Calculated properties

At the PBE+D3(BJ) level, CdPTe3 in C2/m shows a theoretical electronic band gap of 0.32 eV.

At the vdW-DF-cx level, a two-dimensional structure of ZrWS4 shows a theoretical electronic band gap of 0.00 eV.